DFT results

Formula & Space group & System & Theory & Remark & Lattice thermal conductivity at 200 K [W/(m K)] & Lattice thermal conductivity at 400 K [W/(m K)] & Lattice thermal conductivity at 600 K [W/(m K)] \\
\hline
zinc-blende AlP & F-43m & interstitial Si, charge +2, no free-carrier scattering, 1e20 defects/cm³ & HSE06 (partly with r2SCAN force constants) + T-matrix and Boltzmann transport & the same calculation in r2SCAN missed its lab check on dopants that give free carriers; the defect's scattering is probably a little low; rough, as an atom is too loosely held to be harmonic & 49.9 & 32.2 & 24.2 \\